Computed values

When In5 Ru1 Sc1 (space group No. 123) is calculated with vdW-DF2, the density of states N(E) averaged over approximately EF ± 0.2 eV is 0.560 states/eV per atom. When Ti2CuAl2 (space group I4mm) is calculated with LDA, the density of states N(E) averaged over approximately EF ± 0.2 eV is 0.680 states/eV per atom. We ran rSCAN on NbSiC2 (space group R3m) and found that its density of states N(E) averaged over approximately EF ± 0.2 eV is 0.438 states/eV per atom and its average Fermi velocity is 3.401 10⁵ m/s. When WPt2Se3Te3 (space group Cm) (at 4 GPa) is calculated with HSE06, the density of states N(E) averaged over approximately EF ± 0.2 eV is 0.494 states/eV per atom. When L12 AlCo3 (+1.5% biaxial strain in the (001) plane) is calculated with PBEsol, the density of states N(E) averaged over approximately EF ± 0.2 eV is 1.597 states/eV per atom, the average Fermi velocity is 1.585 10⁵ m/s, the spin polarization around the Fermi energy is -76.66 %, the max. atomic spin moment ms is 1.383 μ_B, the magnetocrystalline anisotropy energy (positive for an easy axis) is 0.023 meV atom⁻¹ and the magnetocrystalline anisotropy energy per unit volume (positive values favor an easy axis) is 0.334 MJ/m³. We ran AM05 on fcc tin and found that its density of states N(E) averaged over approximately EF ± 0.2 eV is 0.526 states/eV per atom and its average Fermi velocity is 15.20 10⁵ m/s. We ran LDA on Ag5 As1 Sc1 (space group No. 123) (on the lattice of ScPd5As) and found that its density of states N(E) averaged over approximately EF ± 0.2 eV is 0.512 states/eV per atom. When HfPd2In (space group P4/mmm) is calculated with r2SCAN+SOC, the density of states N(E) averaged over approximately EF ± 0.2 eV is 0.461 states/eV per atom and the average Fermi velocity is 4.352 10⁵ m/s. When As1 Bi3 Ga4 (space group No. 215) is calculated with WC, the density of states N(E) averaged over approximately EF ± 0.2 eV is 0.091 states/eV per atom. When Mo7 Nb1 (space group No. 123) (at 20 GPa) is calculated with MS0, the density of states N(E) averaged over approximately EF ± 0.2 eV is 0.486 states/eV per atom. We ran GAM on In3Al2P5 (space group C2/m) (-2.4% biaxial strain in the (001) plane) and found that its density of states N(E) averaged over approximately EF ± 0.2 eV is 0.384 states/eV per atom. We ran r2SCAN+rVV10 on In3 Ni4 Y2 (space group No. 164) and found that its density of states N(E) averaged over approximately EF ± 0.2 eV is 0.598 states/eV per atom. We ran PBEsol on FeIrAs (space group P-62m) and found that its density of states N(E) averaged over approximately EF ± 0.2 eV is 0.529 states/eV per atom, its spin polarization around the Fermi energy is -57.62 %, its max. atomic spin moment ms is 2.296 μ_B, its magnetocrystalline anisotropy energy (positive for an easy axis) is 0.015 meV atom⁻¹, its magnetocrystalline anisotropy energy per unit volume (positive values favor an easy axis) is 0.172 MJ/m³ and its mL (most magnetic element) is 0.017 μ_B. When Ga6 Pt1 Sr1 (space group No. 123) is calculated with r²SCAN, the density of states N(E) averaged over approximately EF ± 0.2 eV is 0.285 states/eV per atom. When Y3PSb2 (space group P-3m1) (+1.5% biaxial strain in the (0001) plane) is calculated with LAK, the density of states N(E) averaged over approximately EF ± 0.2 eV is 0.116 states/eV per atom. We ran HSE06 on YPd2Zn (space group Pmma) and found that its density of states N(E) averaged over approximately EF ± 0.2 eV is 0.385 states/eV per atom. We ran r2SCAN+D3(BJ) on VZrS2Se2 (space group C2/m) and found that its density of states N(E) averaged over approximately EF ± 0.2 eV is 0.350 states/eV per atom, its spin polarization around the Fermi energy is 73.26 % and its max. atomic spin moment ms is 1.336 μ_B. When RuSn2 (space group I4/mcm) is calculated with PBEsol, the density of states N(E) averaged over approximately EF ± 0.2 eV is 0.658 states/eV per atom. When Re2 V1 (space group No. 227) (on the lattice of VMn2) is calculated with PBEsol, the density of states N(E) averaged over approximately EF ± 0.2 eV is 1.139 states/eV per atom, the elastic tensor component C11 is 978.2 GPa and the elastic tensor component C12 is 780.7 GPa. When YHfFe2CGe2 (space group Cm) (at 7.5 GPa) is calculated with r²SCAN, the density of states N(E) averaged over approximately EF ± 0.2 eV is 0.451 states/eV per atom. We ran r2SCAN-L on S4 Se2 Ta2 W1 (space group No. 187) (-1.5% biaxial strain in the (0001) plane) and found that its density of states N(E) averaged over approximately EF ± 0.2 eV is 0.578 states/eV per atom. We ran optB88-vdW on Co1 Ge2 Ir1 (space group No. 4) and found that its density of states N(E) averaged over approximately EF ± 0.2 eV is 0.381 states/eV per atom. We ran vdW-DF2 on Ru4IrCo (space group P3m1) (-2.4% uniaxial strain along [11-20]) and found that its density of states N(E) averaged over approximately EF ± 0.2 eV is 0.912 states/eV per atom, its spin polarization around the Fermi energy is -2.86 % and its max. atomic spin moment ms is 1.248 μ_B. We ran vdW-DF2 on Hf3 Ni4 Zn2 (space group No. 12) and found that its density of states N(E) averaged over approximately EF ± 0.2 eV is 0.670 states/eV per atom. We ran r2SCAN-L on NbMo2S3Se3 (space group P3m1) (+1% uniaxial strain along [1-100]) and found that its density of states N(E) averaged over approximately EF ± 0.2 eV is 0.325 states/eV per atom. When Ru8 W1 (space group No. 139) (+4.5% shear strain between [001] and [110]) is calculated with r²SCAN, the density of states N(E) averaged over approximately EF ± 0.2 eV is 1.058 states/eV per atom, the ΔE vs. the undeformed cell is 20.51 meV atom⁻¹ and the τ is 10.59 GPa. When Ba1 O4 (space group No. 15) is calculated with optB86b-vdW (remark: doubtful: the average over energy may be far from the value at the Fermi level itself, and can even change the other way), the density of states N(E) averaged over approximately EF ± 0.2 eV is 1.198 states/eV per atom. We ran PBEsol+SOC on Co1 Ge1 Mn2 (space group No. 123) (+3% biaxial strain in the (001) plane, other dimensions held) and found that its density of states N(E) averaged over approximately EF ± 0.2 eV is 0.894 states/eV per atom, its max. atomic spin moment ms is 2.333 μ_B and its largest single-atom μ_orb (magnitude) is 0.063 μ_B. We ran HSE06 on ordered In0.5Al0.5P0.5Sb0.5 (space group No. 11) (+2% biaxial strain in the (001) plane) and found that its density of states N(E) averaged over approximately EF ± 0.2 eV is 0.237 states/eV per atom and its mean in-plane normal stress in the tension-positive convention is 1.553 GPa. We ran N12 on Ru1 Ta5 W4 (space group No. 123) and found that its density of states N(E) averaged over approximately EF ± 0.2 eV is 0.515 states/eV per atom. When ordered AgTe0.5S0.5 (space group No. 36) is calculated with vdW-DF-cx, the density of states N(E) averaged over approximately EF ± 0.2 eV is 0.156 states/eV per atom. We ran r²SCAN on C1 Nb3 Sn1 (space group No. 63) (+1% biaxial strain in the (100) plane) (remark: doubtful) and found that its density of states N(E) averaged over approximately EF ± 0.2 eV is 0.642 states/eV per atom and its ΔE vs. the undeformed cell is 2.382 meV atom⁻¹.